1. gaseous MoCl5(NHMe2)⁻, triplet, anion of: pentachloro(dimethylamine)molybdenum: PBE0-D3(BJ)//ωB97X-D3(BJ) (remark: the singlet is spin-contaminated, so the true gap is probably about twice this) electronic energy difference (singlet minus triplet) 0.36 eV
2. 3C-SiC:P (F-43m, [P] = 3.0×10²¹ cm⁻³, 6.25% of Si sites), neutral dopants on a regular lattice, r2SCAN cell of the dopant-free crystal, SOC off: LAK on r2SCAN geometries (remark: not checked against measurements) EF − EC (rigid-band approximation, undoped host at the same electron concentration) 0.940 eV, density of states at EF with the host bands unperturbed and EF shifted to give the same electron concentration 5.6e+21 per eV per cm³
3. alpha-SnO, Si_i, μi = μi(pure element) for every species: r2SCAN+rVV10 with HSE06 band edges (remark: an unsure finite-size correction; a lower state may be missing; not checked against measurements) defect formation energy E^f for a mid-gap Fermi level 1.51 eV, favored charge state for the Fermi level at the gap center 1 e
4. gas-phase reaction Hf(CH3O)3Cp + SiH3NHSiH3 → Hf(N(SiH3)2)(CH3O)2Cp + CH3OH, second reactant: a molecular model of an imide bridge; surface modeled: silicon nitride: transition-state theory with Eckart tunneling on PW6B95-D3(BJ)//ωB97X-D3(BJ) (remark: not checked against measurements) log₁₀[k∞(100 °C)/(cm³ molec⁻¹ s⁻¹)] -21.4, log₁₀[k∞(200 °C)/(cm³ molec⁻¹ s⁻¹)] -20.4, log₁₀[k∞(300 °C)/(cm³ molec⁻¹ s⁻¹)] -19.8, log₁₀[k∞(400 °C)/(cm³ molec⁻¹ s⁻¹)] -19.2